First-principles data

With rev-vdW-DF2, we obtain for the band of the bend of OH bonded to Si (mixed with the Si-O stretch of OH bonded to Si; motion of the slab's own bonds; 2 modes per cell) at the reacting site before the step O-H* + SiMe3(NMe2) → O-SiMe3* + HNMe2 on hydroxylated α-cristobalite SiO2(101) (single silanols, 4.9 OH/nm²) (cell area 1.6 nm²) (remark: not checked against measurements) an infrared intensity I⊥ (per cell, field perpendicular to the surface plane) of 15 km/mol.

Calculations on the band of the N-H stretch of weakly hydrogen-bonded NH bonded to two Si (one mode per cell) at the reacting site after the step N-H* + Hf(NMe2)4 → N-Hf(NMe2)3* + HNMe2 on amorphous Si3N4 with 4.3 NH2 and 4.3 NH per nm² (1.2 nm² cell) with rev-vdW-DF2 (remark: not checked against measurements; one small patch, and a learned potential made the glass; the product may have lower forms) yield an infrared intensity I⊥ (per cell, field perpendicular to the surface plane) of 14 km/mol.

With PBEsol, we obtain for the band of the Al-O stretch of OH bonded to Al and In (one mode per cell) at the reacting site before the step O-H* + O-AlCl2* → (O)2AlCl* + HCl (earlier: AlCl3 monomer binds at O-H and loses Cl as HCl) on amorphous InGaZnO4 with 6.9 OH per nm² (1.2 nm² cell) (remark: not checked against measurements; one small patch, and a learned potential made the glass; other bonds also changed, which the equation doesn't show) an infrared intensity I⊥ (per cell, field perpendicular to the surface plane) of 50 km/mol.

With PBEsol, we obtain for the band of the rock of GeH3 bonded to Ge (2 modes per cell) at the reacting site after the step Ge2H6(g) → Ge2H5* + H* (at the two atoms of one dimer (bare Ge and bare Ge)) on (2×1) Si(001) with H termination everywhere else (cell area 2.4 nm²) (remark: not checked against measurements; the product may have lower forms; rough, from few k-points) an in-plane infrared intensity Ix + Iy per cell of 33 km/mol.

Calculations on the band of the torsion of OH bonded to Hf (mixed with the motion of the slab's own bonds; one mode per cell) at the reacting site before the step O-H* + Si2Cl6 → O-Si(SiCl3)Cl2* + HCl (SiCl3 = trichlorosilyl) on hydroxylated m-HfO2(-111) (2.3 terminal OH and 2.3 μ-OH per nm²) (cell area 1.3 nm²) with rev-vdW-DF2 (remark: not checked against measurements; less sure, as it couples to atoms that were held) yield an infrared intensity I⊥ (per cell, field perpendicular to the surface plane) of 17 km/mol.

Calculations on the band of the symmetric Ta-Cl stretch of Cl bonded to Ru and Ta (mixed with the Ru-Cl stretch of Cl bonded to Ru and Ta; one mode per cell) at the reacting site after the step TaCl5 → TaCl4* + Cl* on Ru(0001) with no preadsorbed species (cell area 1.0 nm²) with rev-vdW-DF2 (remark: not checked against measurements; the product may have lower forms) yield an infrared intensity I⊥ (per cell, field perpendicular to the surface plane) of 0.4 km/mol.

Calculations on the band of the scissor of NH2 bonded to Al (the lower in wavenumber of 2 such; 2 modes per cell) at the reacting site after the step N-H* + N-Hf(NH2)3* → (N)2Hf(NH2)2* + NH3 (earlier: HfCl4 binds at N-H and loses Cl as HCl, then NH3 replaces the grafted group's Cl with NH2, releasing HCl (three times)) on AlN(10-10), with one NH2 on each top Al and one H on each top N (0.9 nm² cell) with rev-vdW-DF2 (remark: not checked against measurements; the product may have lower forms) yield an infrared intensity I⊥ (per cell, field perpendicular to the surface plane) of 38 km/mol.

With PBEsol, we obtain for the band of the antisymmetric C-H stretch of CH3 bonded to N (4 modes per cell) at the reacting site after the step SiMe3(NMe2) → SiMe3* + NMe2* on Au(111) with no preadsorbed species (cell area 1.2 nm²) (remark: not checked against measurements; the real surface's full reconstruction is left out; the product may have lower forms) an infrared intensity I⊥ (per cell, field perpendicular to the surface plane) of 43 km/mol.

Calculations on the band of the rock of CH3 bonded to N (the 2nd highest in wavenumber of 3 such; 4 modes per cell) at the reacting site after the step Hf(NMe2)4 → Hf(NMe2)3* + NMe2* on Al(111) with no preadsorbed species (cell area 1.1 nm²) with rev-vdW-DF2 (remark: not checked against measurements; the product may have lower forms) yield an infrared intensity I⊥ (per cell, field perpendicular to the surface plane) of 4.9 km/mol.

Calculations on the band of the O-H stretch of weakly hydrogen-bonded OH bonded to Ga (one mode per cell) at the reacting site after the step H2O(g) → OH* + H* (at two bonded surface atoms (bare Ga and bare N)) on clean GaN(10-10) (cell area 1.3 nm²) with rev-vdW-DF2 (remark: not checked against measurements; the product may have lower forms) yield an infrared intensity I⊥ (per cell, field perpendicular to the surface plane) of 0.9 km/mol.

Calculations on the band of the bend of OH bonded to three La (mixed with the bend of OH bonded to two La; the 2nd highest in wavenumber of 4 such; one mode per cell) at the reacting site before the step O-H* + HfCl4 → O-HfCl3* + HCl on hydroxylated hexagonal La2O3(0001), with 10.0 OH per nm² (1.2 nm² cell) with PBEsol (remark: not checked against measurements; one of several forms of this termination) yield an infrared intensity I⊥ (per cell, field perpendicular to the surface plane) of 0.2 km/mol.

Calculations on the band of the antisymmetric deformation of CH3 bonded to C (mixed with the scissor of CH2 bonded to C and N; antisymmetric deformation of CH3 bonded to N; 8 modes per cell) at the reacting site after the step Si-H* + Hf(NEtMe)4 → Si-Hf(NEtMe)3* + HNEtMe on Si0.5Ge0.5(100)-(2×1):H (one H bonded to each dimer atom) (cell area 1.2 nm²) with rev-vdW-DF2 (remark: not checked against measurements; one random arrangement of the alloy; the product may have lower forms) yield an infrared intensity I⊥ (per cell, field perpendicular to the surface plane) of 10 km/mol.

With PBEsol, we obtain for the band of the bend of OH bonded to Hf and two Zr (the higher in wavenumber of 2 such; one mode per cell) at the reacting site before the step O-HfCl3* + H2O → O-HfCl2(OH)* + HCl (earlier: HfCl4 binds at O-H and loses Cl as HCl) on hydroxylated monoclinic ZrO2(-111), with 4.5 bridging OH per nm² (1.3 nm² cell) (remark: not checked against measurements) an infrared intensity I⊥ (per cell, field perpendicular to the surface plane) of 37 km/mol.

Calculations on the band of the bend of CH bonded to two C and two W (mixed with the bend of CH bonded to two C and W; the 5th highest in wavenumber of 5 such; one mode per cell) at the reacting site after the step RuCp2 → Ru(C5H5)* + C5H5* on W(110) with no preadsorbed species (cell area 1.1 nm²) with rev-vdW-DF2 (remark: not checked against measurements; the product may have lower forms) yield an infrared intensity I⊥ (per cell, field perpendicular to the surface plane) of 0.0 km/mol.